DFT results

Within DFT-LDA, HfSiO4 (space group Cmmm) (+2.4% equibiaxial strain in (010)) is found to have a conduction-band effective mass of 0.48 m0.
Within AK13, Be2GeSiAs4 (space group Ama2) (remark: doubtful) is found to have a conduction-band effective mass of 0.23 m0.
CdF2 (space group Pnma) (at the lattice parameters of CaF2) was studied in r2SCAN meta-GGA, where its conduction-band effective mass equals 0.36 m0. Experimentally, unstrained CdF2 (Fm-3m) has an electron mass of 0.4 m_e.
Within GGA-PBEsol, Bi2TeO6 (space group Aea2) is found to have a conduction-band effective mass of 0.46 m0.
Cd2HgZnS4 (space group Pm) (-3% biaxial strain in the (001) plane) was studied in r2SCAN meta-GGA, where its conduction-band effective mass equals 0.14 m0.
Within rev-vdW-DF2, SiSSe (space group P21/c) is found to have a conduction-band effective mass of 0.84 m0.
Within TM, β-O (space group R-3m) (+2% biaxial strain in the (0001) plane, other dimensions held) is found to have a conduction-band effective mass of 3.12 m0.
Within vdW-DF-cx, ordered Cs2AgAs0.5Sb0.5 (space group Amm2) is found to have a conduction-band effective mass of 0.28 m0.
Within HSE06+D3, O1-NiO2 (space group P-3m1) (under uniaxial strain of +1.6% in the [1-100] direction) (remark: doubtful) is found to have a conduction-band effective mass of 0.85 m0.
Na2ZnBr4 (space group Cmmm) (+1% equibiaxial strain in (001)) was studied in GLLB-SC, where its conduction-band effective mass equals 0.51 m0.
Within HLE17, HgGaF5 (space group Immm) is found to have a conduction-band effective mass of 0.51 m0.
CaAt2 (space group P-3m1) was studied in HSE06+D3, where its conduction-band effective mass equals 0.21 m0.
Within HLE16, ordered RbMg0.5Cd0.5F3 (space group Fm-3m) (+1% equibiaxial strain in (001)) is found to have a conduction-band effective mass of 0.82 m0.
YbCl2 (space group P-3m1) was studied in HSE06+D3, where its conduction-band effective mass equals 0.39 m0.
AlAsO4 (space group C2221) (-1% equibiaxial strain in (001)) was studied in r2SCAN meta-GGA, where its conduction-band effective mass equals 0.53 m0.
Within HSE06 hybrid DFT, Al5GaP5As (space group Pmm2) (sheared by +6.75% between the [001] and [010] axes) is found to have a conduction-band effective mass of 0.32 m0.
Mg2CdZn4O7 (space group R3m) (under uniaxial strain of -4.5% in the [0001] direction) was studied in GGA-PBEsol, where its conduction-band effective mass equals 0.15 m0.
Within HSE12s, CH2As4 (space group P1) (remark: doubtful) is found to have a conduction-band effective mass of 0.71 m0.
ordered AgAlS1.5Te0.5 (space group C2) was studied in r2SCAN meta-GGA, where its conduction-band effective mass equals 0.23 m0.
Na2BeGeSb2 (space group P3m1) was studied in AK13, where its conduction-band effective mass equals 0.82 m0.
Within DFT-LDA, Tl2LiAlH6 (space group Fm-3m) is found to have a conduction-band effective mass of 0.24 m0.
Within OFR2, RbPtO6I (space group P-31c) is found to have a conduction-band effective mass of 2.63 m0.
Within GGA-PBEsol, ZnInGaO4 (space group Imma) is found to have a conduction-band effective mass of 0.20 m0. In experiments on ZnInGaO4 (amorphous), the electron mass is 0.34 m_e.
Within vdW-DF-cx, Mg2Cd2ZnTe5 (space group Imm2) is found to have a conduction-band effective mass of 0.11 m0.